Computed values

PBEsol ΔSCF on r2SCAN+rVV10 geometries run on TiN(111) with a complete NH monolayer at the would-be N positions, Ti atom (in I3Ti; bonded to 3 I, and to 3 N of the surface) of the adsorbed product of the step N-H* + TiI4 → N-TiI3* + HI, surface coverage 1.08 nm⁻² (remark: its lab check passed, but had no case like this; an idealized termination; the product may have lower forms; less sure for a transition metal in a compound) finished: Ti 2p3/2 relative binding energy (substrate line set to zero) = 0.55 eV